Simulation summary

r²SCAN+rVV10//rev-vdW-DF2 predicts that acac* + H2O* → Hacac* + OH* on Rh(100) (Hacac: acetylacetone (enol), acac: acetylacetonate) (remark: the same calculation in rev-vdW-DF2 missed its lab check) has an activation energy E_a (reference: reactants adsorbed separately) of 0.08 eV. RPBE//rev-vdW-DF2 predicts that the reaction Ir(cod)(Cp)* + O* → Ir(cod)* + cyclo[CH(O)CHCHCHCH]* on Ir(100) (cod: 1,5-cyclooctadiene) (remark: the path may rise further; the barrier may be too low, as DFT didn't follow the whole path; only an estimate, as no saddle converged) has an activation energy E_a (reference: reactants adsorbed separately) of 0.11 eV.